Calculated properties

Cs<sub>2</sub>TlBi (Fm-3m) by r²SCAN => density 6.01 g/cc, decomposition energy ΔE<sub>d</sub> (compound minus competing phases) 233 meV atom⁻¹, cohesive energy per atom 1.65 eV atom⁻¹